{"compound": "MgZn3Se2STe", "space_group": "Cm", "method": "DFT (PBEsol)", "electron effective mass [electron masses]": 0.13}
{"compound": "orthorhombic K2 Pt1 S2", "space_group": "Cmc2_1, No. 36", "method": "DFT (PBEsol)", "electron effective mass [electron masses]": 0.71}
{"compound": "rhombohedral Cd1 Mg3 S3 Te1", "space_group": "R3m, No. 160", "method": "vdW-DF3-opt2", "electron effective mass [electron masses]": 0.23}
{"compound": "orthorhombic In4 S4 Se1 Te1", "space_group": "Imm2, No. 44", "method": "DFT (LDA)", "electron effective mass [electron masses]": 0.20}
{"compound": "orthorhombic Ge1 Mg2 O4", "space_group": "Cmc2_1, No. 36", "method": "SCAN+rVV10", "electron effective mass [electron masses]": 0.35}
{"compound": "cubic Cs1 O1 Rb1", "space_group": "F-43m, No. 216", "method": "DFT (r2SCAN)", "electron effective mass [electron masses]": 0.36}
{"compound": "triclinic B2 Ba1 O5 Sr1", "space_group": "P1, No. 1", "method": "SG4", "electron effective mass [electron masses]": 0.51}
{"compound": "tetragonal Au1 H5 Na2", "space_group": "I4mm, No. 107", "method": "MGGAC", "electron effective mass [electron masses]": 0.47}
{"compound": "orthorhombic Cd4 Pb1 Se1 Te4", "space_group": "Imm2, No. 44", "method": "DFT (LDA)", "electron effective mass [electron masses]": 0.32}
{"compound": "orthorhombic Cu1 Ir1 S4 Si1", "space_group": "Imma, No. 74", "method": "DFT (r2SCAN)", "electron effective mass [electron masses]": 0.43}
{"compound": "tetragonal As5 Ga4 In1", "space_group": "I-4m2, No. 119", "method": "DFT (r2SCAN)", "electron effective mass [electron masses]": 0.04}
{"compound": "trigonal C1 In1 N1 Si1", "space_group": "P3m1, No. 156", "method": "DFT (LDA)", "electron effective mass [electron masses]": 0.24}
{"compound": "orthorhombic Lu2 S2 Te1", "space_group": "Immm, No. 71", "method": "AK13", "remark": "doubtful", "electron effective mass [electron masses]": 0.47}
{"compound": "tetragonal Bi1 In1 O2 S1", "space_group": "P4mm, No. 99", "method": "BEEF-vdW", "remark": "doubtful", "electron effective mass [electron masses]": 0.41}
{"compound": "trigonal Al3 In3 N1 P5", "space_group": "P3m1, No. 156", "method": "HISS", "electron effective mass [electron masses]": 0.21}
{"compound": "tetragonal As1 In2 Li1 S2", "space_group": "I-4m2, No. 119", "method": "GAM", "electron effective mass [electron masses]": 0.12}